Computed values

monoclinic O12Pb3TiZr2 in P2/c, monoclinic was studied in DFT-r2SCAN, where its clamped-ion permittivity ε_∞ computed with the r2SCAN functional equals 6.06.
rhombohedral N4Ta6Zn3 in R-3m, rhombohedral was studied in DFT-r2SCAN, where its ρ equals 13.21 g/cm3, its formation energy with respect to competing phases equals 193 meV per atom, its energy of cohesion equals 6.21 eV/atom and its DOS(E_F) equals 0.62 per eV per atom.